| Crystal | Theory | Nearest-neighbor Nb distance at the lowest-energy site [Å] | Elevation above the unadsorbed surface's outermost atom at the energetically lowest site [Å] | Bader charge q in the most favorable site [e] | Hirshfeld spin moment (absolute value) of the adsorbed atom at its global-minimum adsorption site [μB] |
|---|---|---|---|---|---|
| single Ir adatom on the Nb(100) surface | r²SCAN+rVV10 | 2.59 | 1.46 | -1.35 | 0.36 |